When the (110) surface of V₃PdCu intermetallic in I4mm (thickness t = 4.2 Å) is calculated with r²SCAN, the surface energy σ is 2.20 J/m^2.

When the (010) surface of SrAu₂SnS₄ (strontium gold tin sulfide) in I222 (thickness t = 7.6 Å) is calculated with r²SCAN, the IP is 5.97 eV.

When a Se-on-O substitution (Se_O) in La₂OS₂ in Ibam (substituted fraction x = 1/6) is calculated with GGA-PBEsol, the substitution energy E_sub is 5.12 eV.

When WGe₂ (tungsten germanide) in I4/mmm is calculated with TM, the N(E) within ~0.4 eV of E_F is 0.253 states/eV per atom.

When a neutral vacant S site (Va_S) (site 1 of 2) in ordered CdS₀.₅Se₀.₅ in I2₁2₁2₁ (relative to the pure elements, supercell of 32 atoms) is calculated with r2SCAN+rVV10 (remark: doubtful: it includes the strain energy of another functional's geometry), the E_form is 3.28 eV.

We ran r²SCAN on Ti3Te in Pm-3n and found that its length of lattice vector a is 5.181 Å, its theoretical density is 6.478 g/cm³, its ⟨d_NN⟩ is 2.667 Å and its average bond length from Te to its 12 closest atoms is 2.896 Å.

We ran GGA-PBEsol on AgCuF₆ (silver copper fluoride) in R3̄ and found that its maximum local spin moment is 0.595 μB.

We ran PBEsol+D3(BJ) on a Bi-on-Te substitution (Bi_Te) (next to 1 As and 2 Sb) in SbAsTe₃ in Pnma (substituted fraction x = 1/24) (remark: doubtful: it includes the strain energy of another functional's geometry) and found that its substitution energy E_sub is 0.48 eV.

When an atomically thin sheet of ordered GeS₀.₂₅Se₀.₇₅ in P2₁/m (thickness of 3 layers) is calculated with rVV10, the effective mass of electrons is 0.20 m₀.

We ran SevenNet-0 (machine-learned potential) on Na2InGaS4 in I-4 (remark: doubtful: it relaxed to a cell whose proportions differ from the given one's by over 8%) and found that its elastic modulus C44 is 16.64 GPa, its highest Γ-point phonon frequency of the simulation cell is 311.6 cm⁻¹, its Voigt-Reuss-Hill Poisson ratio ν_VRH is 0.358, its longitudinal wave velocity of the polycrystalline aggregate is 3.938 km s⁻¹, its v_t (polycrystal) is 1.854 km s⁻¹ and its Debye temperature from elastic constants is 211.2 K.

When the (112̄0) surface of CsLaTe₂ (cesium lanthanum telluride) in R3m (thickness t = 4.7 Å) is calculated with HISS (remark: doubtful: it includes the strain energy of another functional's geometry), the surface energy σ is 0.31 J/m^2.

When HfTi₃C₃N in R3m is calculated with r²SCAN, the formation enthalpy is -1.32 eV atom⁻¹.